First-principles data

DFT-HSE06 predicts that NaSrYBr6 [P-31c, no. 163] has a theoretical minimum direct energy gap of 5.40 eV and a theoretical band gap in the presence of spin-orbit coupling of 5.17 eV.